HexSH adsorbed on bare Cu(111), coverage 0.67 per nm², intact by vdW-DF2 -> shortest S(adsorbate)-Cu(surface) bond length 2.58 Å
BuSH adsorbed on bare Cu2O(111), undissociated, 0.81 molecules/nm² by r2SCAN+rVV10 -> shortest S(adsorbate)-Cu(surface) bond length 2.16 Å, largest S-C bond length change upon adsorption 0.026 Å, largest C-H bond length change upon adsorption 0.015 Å, largest S-H bond length change upon adsorption 0.011 Å